First-principles data

compound  space group  functional  density [g/cm³]  energy above competing phases [meV/atom]  cohesive energy [eV/atom]
Ra6Bi2O11  P1  r²SCAN  8.59  -51  4.53